First-principles data

With PET-OMat-S (machine-learned potential), we obtain for Ta₂RuCoSi₂ (#166) a minimum optical phonon frequency ω_min at the Γ point (imaginary modes negative) of 128.1 cm⁻¹.